compound & symmetry & system & theory & result \\
\hline
Al2NP & P3m1 & +1.2% uniaxial strain along [1-100] & PBE & energy relative to the unstrained structure 0.983 meV/atom; σ (uniaxial, tension positive) 1.825 GPa \\
Al$_{2}$Co$_{3}$Ir$_{3}$ & P$\bar{6}$m2 & - & PBEsol & a-axis length 5.337 Å; c-axis lattice parameter 4.107 Å; ρ$_{calc}$ 13.24 g/cm3; average nearest-neighbour interatomic distance 2.563 Å \\
AuK$_{5}$As$_{2}$ & P6$_{3}$/mmc & (10$\bar{1}$0) biaxial strain, ε = +0.8% & PBEsol & average electron effective mass 0.23 mₑ \\
δ′-niobium nitride & - & (0001) plane strained biaxially by +1.6%, remaining dimensions unchanged & PBE & softest optical mode frequency at q = 0 (negative if unstable) 152.1 cm⁻¹ \\